Computed values

r2SCAN run on RuCaO4 (P2/c, monoclinic) finished: phonon mean-free-path at a normalised accumulated thermal conductivity of 0.5 at 300 K (Peierls–Boltzmann equation, r²SCAN) = 12.3 nm, four-phonon scattering rate of heat-carrying phonons normalized to their total rate at 300 K (Boltzmann equation, r2SCAN functional) = 5.0 %, bulk-normalised phonon thermal conductivity κph/κph,bulk at grain size d = 50 nm and T = 300 K (r2SCAN) = 73.3 %
r2SCAN run on Ga11ZnCo4 (P2/m, monoclinic) finished: phonon mean-free-path at a normalised accumulated thermal conductivity of 0.5 at 300 K (Peierls–Boltzmann equation, r²SCAN) = 22.9 nm, four-phonon scattering rate of heat-carrying phonons normalized to their total rate at 300 K (Boltzmann equation, r2SCAN functional) = 11.0 %
r2SCAN+rVV10 run on Sn3Te4 (R-3m) finished: phonon mean-free-path at a normalised accumulated thermal conductivity of 0.5 at 300 K (Peierls–Boltzmann equation, r²SCAN) = 18.2 nm, four-phonon scattering rate of heat-carrying phonons normalized to their total rate at 300 K (Boltzmann equation, r2SCAN functional) = 8.6 %
r2SCAN run on Hg2GeSiAs4 (I-4, tetragonal) finished: phonon mean-free-path at a normalised accumulated thermal conductivity of 0.5 at 300 K (Peierls–Boltzmann equation, r²SCAN) = 19.2 nm, four-phonon scattering rate of heat-carrying phonons normalized to their total rate at 300 K (Boltzmann equation, r2SCAN functional) = 31.4 %
r2SCAN run on CoAgSr2N2 (Pmmm, orthorhombic) finished: phonon mean-free-path at a normalised accumulated thermal conductivity of 0.5 at 300 K (Peierls–Boltzmann equation, r²SCAN) = 19.8 nm, four-phonon scattering rate of heat-carrying phonons normalized to their total rate at 300 K (Boltzmann equation, r2SCAN functional) = 16.4 %
r2SCAN run on HgBe2Se3 (Cc) finished: phonon mean-free-path at a normalised accumulated thermal conductivity of 0.5 at 300 K (Peierls–Boltzmann equation, r²SCAN) = 150.8 nm, isotopically pure average lattice thermal conductivity at 300 K (r2SCAN, BTE) = 3.20 W m⁻¹ K⁻¹, four-phonon scattering rate of heat-carrying phonons normalized to their total rate at 300 K (Boltzmann equation, r2SCAN functional) = 16.3 %
r2SCAN run on Lu6UO12 (R-3) finished: phonon mean-free-path at a normalised accumulated thermal conductivity of 0.5 at 300 K (Peierls–Boltzmann equation, r²SCAN) = 51.0 nm, four-phonon scattering rate of heat-carrying phonons normalized to their total rate at 300 K (Boltzmann equation, r2SCAN functional) = 21.6 %
r2SCAN run on RuLaCa2O6 (Pc, monoclinic) finished: phonon mean-free-path at a normalised accumulated thermal conductivity of 0.5 at 300 K (Peierls–Boltzmann equation, r²SCAN) = 28.9 nm, four-phonon scattering rate of heat-carrying phonons normalized to their total rate at 300 K (Boltzmann equation, r2SCAN functional) = 13.2 %
r2SCAN+rVV10 run on InSb3Se6 (P21/m, monoclinic) finished: phonon mean-free-path at a normalised accumulated thermal conductivity of 0.5 at 300 K (Peierls–Boltzmann equation, r²SCAN) = 13.3 nm, isotopically pure average lattice thermal conductivity at 300 K (r2SCAN, BTE) = 1.05 W m⁻¹ K⁻¹, four-phonon scattering rate of heat-carrying phonons normalized to their total rate at 300 K (Boltzmann equation, r2SCAN functional) = 9.3 %, largest principal value of the r2SCAN BTE lattice thermal conductivity tensor at 300 K = 1.99 W m⁻¹ K⁻¹
r2SCAN run on BeGdCsTe3 (Cmcm, orthorhombic) finished: phonon mean-free-path at a normalised accumulated thermal conductivity of 0.5 at 300 K (Peierls–Boltzmann equation, r²SCAN) = 8.4 nm, four-phonon scattering rate of heat-carrying phonons normalized to their total rate at 300 K (Boltzmann equation, r2SCAN functional) = 13.9 %
r2SCAN+rVV10 run on Ga2Mg2TeS4 (P-3m1, trigonal) finished: phonon mean-free-path at a normalised accumulated thermal conductivity of 0.5 at 300 K (Peierls–Boltzmann equation, r²SCAN) = 29.5 nm, four-phonon scattering rate of heat-carrying phonons normalized to their total rate at 300 K (Boltzmann equation, r2SCAN functional) = 6.1 %
r2SCAN+rVV10 run on BaSc2Bi2O (P4/mmm) finished: phonon mean-free-path at a normalised accumulated thermal conductivity of 0.5 at 300 K (Peierls–Boltzmann equation, r²SCAN) = 8.2 nm, four-phonon scattering rate of heat-carrying phonons normalized to their total rate at 300 K (Boltzmann equation, r2SCAN functional) = 11.9 %
r2SCAN run on Fe2CaO4 (Cmcm, orthorhombic) finished: phonon mean-free-path at a normalised accumulated thermal conductivity of 0.5 at 300 K (Peierls–Boltzmann equation, r²SCAN) = 15.5 nm, four-phonon scattering rate of heat-carrying phonons normalized to their total rate at 300 K (Boltzmann equation, r2SCAN functional) = 14.3 %
r2SCAN run on CuGd4LiO8 (Cmmm, orthorhombic) finished: phonon mean-free-path at a normalised accumulated thermal conductivity of 0.5 at 300 K (Peierls–Boltzmann equation, r²SCAN) = 5.3 nm, four-phonon scattering rate of heat-carrying phonons normalized to their total rate at 300 K (Boltzmann equation, r2SCAN functional) = 12.7 %
r2SCAN run on defect chalcopyrite Ga2MnS4 finished: phonon mean-free-path at a normalised accumulated thermal conductivity of 0.5 at 300 K (Peierls–Boltzmann equation, r²SCAN) = 122.9 nm, four-phonon scattering rate of heat-carrying phonons normalized to their total rate at 300 K (Boltzmann equation, r2SCAN functional) = 9.0 %
r2SCAN run on Ti5BaO11 (P21/c, monoclinic) finished: phonon mean-free-path at a normalised accumulated thermal conductivity of 0.5 at 300 K (Peierls–Boltzmann equation, r²SCAN) = 19.8 nm, four-phonon scattering rate of heat-carrying phonons normalized to their total rate at 300 K (Boltzmann equation, r2SCAN functional) = 9.3 %
r2SCAN+rVV10 run on HfO2 (P-3m1, trigonal) finished: phonon mean-free-path at a normalised accumulated thermal conductivity of 0.5 at 300 K (Peierls–Boltzmann equation, r²SCAN) = 24.7 nm, four-phonon scattering rate of heat-carrying phonons normalized to their total rate at 300 K (Boltzmann equation, r2SCAN functional) = 8.0 %
r2SCAN run on InBaGeF (P4/nmm, tetragonal) finished: phonon mean-free-path at a normalised accumulated thermal conductivity of 0.5 at 300 K (Peierls–Boltzmann equation, r²SCAN) = 22.2 nm, four-phonon scattering rate of heat-carrying phonons normalized to their total rate at 300 K (Boltzmann equation, r2SCAN functional) = 7.4 %
r2SCAN+rVV10 run on AuY5Te4 (I4/m, tetragonal) finished: phonon mean-free-path at a normalised accumulated thermal conductivity of 0.5 at 300 K (Peierls–Boltzmann equation, r²SCAN) = 27.7 nm, four-phonon scattering rate of heat-carrying phonons normalized to their total rate at 300 K (Boltzmann equation, r2SCAN functional) = 10.8 %
r2SCAN+rVV10 run on GaHg2CuSe4 (I-42m, tetragonal) finished: phonon mean-free-path at a normalised accumulated thermal conductivity of 0.5 at 300 K (Peierls–Boltzmann equation, r²SCAN) = 6.1 nm, four-phonon scattering rate of heat-carrying phonons normalized to their total rate at 300 K (Boltzmann equation, r2SCAN functional) = 34.0 %
r2SCAN run on AuNd3O (Cmcm, orthorhombic) finished: phonon mean-free-path at a normalised accumulated thermal conductivity of 0.5 at 300 K (Peierls–Boltzmann equation, r²SCAN) = 10.2 nm, four-phonon scattering rate of heat-carrying phonons normalized to their total rate at 300 K (Boltzmann equation, r2SCAN functional) = 10.6 %, lattice thermal conductivity enhancement on isotopic purification at 300 K (r2SCAN) = 0.76 %
r2SCAN+rVV10 run on MnCd3Te4 (Pmm2, orthorhombic) finished: phonon mean-free-path at a normalised accumulated thermal conductivity of 0.5 at 300 K (Peierls–Boltzmann equation, r²SCAN) = 120.5 nm, four-phonon scattering rate of heat-carrying phonons normalized to their total rate at 300 K (Boltzmann equation, r2SCAN functional) = 33.4 %
r2SCAN run on Ga3Sr3N5 (C2/c, monoclinic) finished: phonon mean-free-path at a normalised accumulated thermal conductivity of 0.5 at 300 K (Peierls–Boltzmann equation, r²SCAN) = 32.3 nm, four-phonon scattering rate of heat-carrying phonons normalized to their total rate at 300 K (Boltzmann equation, r2SCAN functional) = 9.4 %
r2SCAN run on Ce3VO6 (R-3) finished: phonon mean-free-path at a normalised accumulated thermal conductivity of 0.5 at 300 K (Peierls–Boltzmann equation, r²SCAN) = 70.1 nm, four-phonon scattering rate of heat-carrying phonons normalized to their total rate at 300 K (Boltzmann equation, r2SCAN functional) = 2.7 %
r2SCAN+rVV10 run on Ba2GaPbN (P21/m) finished: phonon mean-free-path at a normalised accumulated thermal conductivity of 0.5 at 300 K (Peierls–Boltzmann equation, r²SCAN) = 26.2 nm, four-phonon scattering rate of heat-carrying phonons normalized to their total rate at 300 K (Boltzmann equation, r2SCAN functional) = 8.9 %
r2SCAN+rVV10 run on BiSb3Te6 (R3m, rhombohedral) finished: phonon mean-free-path at a normalised accumulated thermal conductivity of 0.5 at 300 K (Peierls–Boltzmann equation, r²SCAN) = 15.1 nm, isotopically pure average lattice thermal conductivity at 300 K (r2SCAN, BTE) = 1.26 W m⁻¹ K⁻¹, four-phonon scattering rate of heat-carrying phonons normalized to their total rate at 300 K (Boltzmann equation, r2SCAN functional) = 8.3 %
r2SCAN+rVV10 run on 1T-PdSe2 (P-3m1, trigonal) finished: phonon mean-free-path at a normalised accumulated thermal conductivity of 0.5 at 300 K (Peierls–Boltzmann equation, r²SCAN) = 35.3 nm, four-phonon scattering rate of heat-carrying phonons normalized to their total rate at 300 K (Boltzmann equation, r2SCAN functional) = 6.3 %
r2SCAN+rVV10 run on InHgAsSe (R3m, rhombohedral) finished: phonon mean-free-path at a normalised accumulated thermal conductivity of 0.5 at 300 K (Peierls–Boltzmann equation, r²SCAN) = 11.1 nm, four-phonon scattering rate of heat-carrying phonons normalized to their total rate at 300 K (Boltzmann equation, r2SCAN functional) = 39.0 %
r2SCAN run on WGd6O12 (R-3, rhombohedral) finished: phonon mean-free-path at a normalised accumulated thermal conductivity of 0.5 at 300 K (Peierls–Boltzmann equation, r²SCAN) = 43.3 nm, four-phonon scattering rate of heat-carrying phonons normalized to their total rate at 300 K (Boltzmann equation, r2SCAN functional) = 8.6 %, bulk-normalised phonon thermal conductivity κph/κph,bulk at grain size d = 50 nm and T = 300 K (r2SCAN) = 58.3 %
r2SCAN run on La2C2Te (C2/c, monoclinic) finished: phonon mean-free-path at a normalised accumulated thermal conductivity of 0.5 at 300 K (Peierls–Boltzmann equation, r²SCAN) = 15.2 nm, four-phonon scattering rate of heat-carrying phonons normalized to their total rate at 300 K (Boltzmann equation, r2SCAN functional) = 14.0 %
r2SCAN+rVV10 run on InAsS4 (P2/m, monoclinic) finished: phonon mean-free-path at a normalised accumulated thermal conductivity of 0.5 at 300 K (Peierls–Boltzmann equation, r²SCAN) = 33.9 nm, four-phonon scattering rate of heat-carrying phonons normalized to their total rate at 300 K (Boltzmann equation, r2SCAN functional) = 6.0 %
r2SCAN run on GaGd3O6 (Cmc21, orthorhombic) finished: phonon mean-free-path at a normalised accumulated thermal conductivity of 0.5 at 300 K (Peierls–Boltzmann equation, r²SCAN) = 65.3 nm, four-phonon scattering rate of heat-carrying phonons normalized to their total rate at 300 K (Boltzmann equation, r2SCAN functional) = 5.6 %, lattice thermal conductivity enhancement on isotopic purification at 300 K (r2SCAN) = 0.43 %